[r2SCAN+rVV10] lutetium-doped HfO2, monoclinic P21/c polymorph, 6.25% cation-site substitution, 1.56% of O sites vacant as compensation, clamped to the polar phase's (001) plane at +2% biaxial strain, in its own lowest orientation, one quasi-random Hf30Lu2O63 cell (remark: not checked against measurements): calculated bandgap (counting any defect levels) = 3.98 eV
[HSE06 on r2SCAN+rVV10 geometries] vacancy-compensated Lu-doped Pca2₁ ZrO2, Lu on 6.25% of cation sites and vacancies on 1.56% of O sites, (111) film at 0% biaxial strain, one quasi-random Zr30Lu2O63 cell, lowest unconstrained path found for polarization reversal in 32 formula units: calculated bandgap (at the transition state) = 5.33 eV
[r2SCAN+rVV10] P21/c HfO2 with 6.25% of the cations replaced by Sr and 6.25% by W, stress-free, one quasi-random Hf28Sr2W2O64 cell (remark: not checked against measurements): calculated bandgap (counting any defect levels) = 2.79 eV
[HSE06 on r2SCAN+rVV10 geometries] polar orthorhombic (Pca21) HfO2 with La on 3.12% of the cation sites, Y on 3.12% of the cation sites and compensating vacancies on 1.56% of the O sites, stress-free, one quasi-random Hf30LaYO63 cell, uniform polarization reversal with the polar and spacer layers swapping roles (remark: another path to the same state is lower): calculated bandgap (at the transition state) = 5.12 eV
[PBEsol] rock salt-type GaN:Ca,Sn (16.7% Ca, 16.7% Sn, relative to all cations), stress-free, one quasi-random Ga32Ca8Sn8N48 cell (remark: the same calculation in HSE06 missed its lab check): calculated bandgap (counting any defect levels) = 0.93 eV
[rev-vdW-DF2] GaS multilayer (N = 4) with stacking sequence (AbbA)(BaaB)(AccA)(CaaC), sites lettered from the bottom, anions in capitals (remark: not checked against measurements): calculated bandgap = 1.76 eV
[r2SCAN+rVV10] 1L Al2SeTe2 (α-In2Se3 prototype, bottom→top Te-Al-Se-Al-Te), relaxed from a polar start, fourfold metal below and sixfold above (remark: not checked against measurements): calculated bandgap = 1.43 eV
[LDA] Sr-site co-substituted SrZrO3 perovskite (1 La + 1 Li, 8-f.u. cell), lowest arrangement found, stress-free, space group Pm (remark: not checked against measurements): calculated bandgap = 3.89 eV